First-principles data

Calculations on the second transition state in the aqueous cleavage of the Ga-As bond of Ga(OH)2(H2O)-AsH2 (a cluster model of GaAs) by acetic acid (3 further explicit waters, etchant at 1 mol/L, a path on which the metal first binds the new group; at this point: H transfer) with B3LYP-D4/C-PCM yield a length of the Ga–As bond to the leaving group of 2.434 Å and a modulus of the imaginary frequency ωi of 955 cm⁻¹.